DFT results

Crystal & Space group & Case & Functional & Remark & Average electron effective mass [m0] & expt. \\
\hline
moissanite-6H (carborundum) & - & (0001) biaxial strain, ε = +0.8% & PBE & - & 0.50 & unstrained SiC (6H, P63mc): electron mass 0.69 m_e \\
Cd2Zn4S3Te3 & Cm, monoclinic & - & PBE & - & 0.10 & - \\
In2GaP3 & Cm, monoclinic & - & LDA & - & 0.07 & - \\
MgCd2Zn3O6 & P3m1 & +2% biaxial strain in the (0001) plane, other dimensions held & LDA & doubtful: the gap is so narrow that the bands may be inverted & 0.11 & - \\
Li2PbHfSe4 & Pmm2, orthorhombic & - & LDA & doubtful & 0.42 & - \\
tetragonal PbTiO3 & P4mm & - & PBEsol & doubtful & 0.80 & - \\
Ga5P4As & R3m, rhombohedral & - & LDA & - & 0.31 & - \\
Ti2SiO6 & C2, monoclinic & - & AM05 & doubtful & 1.50 & - \\
Cu3NbSe3S & R3m & +2% biaxial strain in the (11-20) plane & RPBE & - & 1.11 & - \\
Rb2Te (dirubidium telluride) & P6_3/mmc, hexagonal & - & LDA & - & 0.21 & - \\
Sr4PtO6 & R-3c, rhombohedral & uniaxial [1-100] strain of +2% & PBEsol & doubtful & 2.14 & - \\
SnSi5 & I-4m2, tetragonal & - & PBE & - & 0.29 & - \\